Calculated properties

AlNi<sub>6</sub>Sc<sub>5</sub> (space group Immm, orthorhombic) by r2SCAN meta-GGA => DOS(E<sub>F</sub>) 0.60 per eV per atom